aqueous [TaCl5(H2O)], octahedral, singlet
functional: ωB97M-V/SMD//B3LYP-D4 with no outer waters
HOMO energy: -10.783 eV
LUMO energy (may be a diffuse state): -1.578 eV
continuum solvation energy: -58.5 kJ/mol
dipole moment: 7.29 D

displacement of 2 H2O from aqueous [Bi(H2O)8]³⁺ by one C2H6O7P2²⁻ ion to form [Bi(C2H6O7P2)(H2O)6]⁺, ligand, in any protonation state: 1-hydroxyethane-1,1-diphosphonate
functional: r2SCAN-D4/SMD//B3LYP-D4 with no outer waters
remark: the same calculation in ωB97M-V/SMD missed its lab check; the method's mean absolute error on like measurements is 8.8 log units
log10 of the binding constant at 25 °C: 18.6

dissociative (e,2e) ionization of gas-phase MnCl(CO)3 to CO⁺ and neutral MnCl(CO)2
functional: ωB97M-V//ωB97X-D3(BJ)
remark: not checked against measurements
thermochemical threshold energy at 0 K: 14.80 eV

silicon (100)-(2×1) surface whose dimers each carry one NH2 and one H, with NH2 always on the same side of the row, etch step (*Si)2(*SiH)Si(NH2) + HCl(g) → (*Si)2SiCl(NH2) + *SiH2 (HCl breaking the Si-Si dimer bond), lateral cell size: 1.18 nm²
functional: r2SCAN+rVV10
remark: its k-points omit Γ, so the gap may be too wide
highest occupied level of the slab (before the step, relative to vacuum): -4.53 eV
lowest unoccupied level of the slab (before the step, relative to vacuum): -3.02 eV

bulk BaTiO3 in the tetragonal P4mm phase, at -0.6% biaxial strain in its (001) plane
functional: RPBE on r2SCAN+rVV10 geometries
remark: not checked against measurements
calculated band gap: 1.92 eV

hydroxylated bixbyite Y2O3(111) (3.1 bridging OH per nm²) with adsorbed CO, 0.52 intact molecules per nm²
functional: RPBE-D3//r2SCAN+rVV10
remark: not checked against measurements
adsorption energy (negative if bound): -0.30 eV

non-crystalline In–Ga–Zn oxide with [In]:[Ga]:[Zn] = 1:3:2, Ga atom (bonded to 4 O; 1.90 Å from the defect) at an O vacancy (charge +2; the missing O was bonded to 3 Ga; nearest metals Ga at 1.7 Å, Ga at 1.9 Å, Zn at 3.1 Å, Zn at 3.3 Å and Ga at 3.4 Å)
functional: HSE06 on r2SCAN geometries
remark: such values missed their lab check; a learned potential made the glass; includes a lasting rearrangement of the glass
quadrupole coupling C_Q of ⁷¹Ga: 16.6 MHz

gas-phase ion-pair formation e⁻ + BMeCl2 → BCl2⁺ + CH3⁻ + e⁻
functional: PBE0-D3(BJ)//ωB97X-D3(BJ)
remark: not checked against measurements
thermochemical threshold energy at 0 K: 11.93 eV